## amorphous In-Ga oxide (In:Ga = 1:5), Ga atom (bonded to 4 O; 3.92 Å from the defect) at an O vacancy holding one H (charge +1; as H on metal; the missing O was bonded to 3 Ga; nearest metals Ga at 1.9 Å, Ga at 2.2 Å, Ga at 2.5 Å, Ga at 3.4 Å and Ga at 3.4 Å)
DFT (r2SCAN) results
remark: such values missed their lab check; a learned potential made the glass; includes a lasting rearrangement of the glass
⁷¹Ga C_Q: -22.3 MHz
electric-field-gradient (EFG) asymmetry η: 0.29